Computed values

| Formula | Space group | Method | Remark | Mixing enthalpy with respect to Pm-3n V3Au and Pm-3n Zr3Au [meV atom⁻¹] |
|---|---|---|---|---|
| tetragonal Zr5VAu2 | No. 115 | SCAN+rVV10 | not the ground state; doubtful: it includes the strain energy of another functional's geometry | 16.64 |